* Ta((CH3)3CN)(HN(CH3)2)(N(CH3)2)N adsorbed on N-terminated ε-TaN(10-11): rev-vdW-DF2 (remark: this method missed its lab check) formation energy relative to Ta(s), CH4(g), NH3(g) and H2(g) 1.09 eV